## Cl on the Si site at the (113) twin boundary in C54 TiSi2, one solute atom per 0.72 nm², with a the shortest axis and c the longest
PBEsol results
remark: not checked against measurements
segregation energy from a substitutional site in bulk TiSi2 (negative if bound) (most stable site): -0.75 eV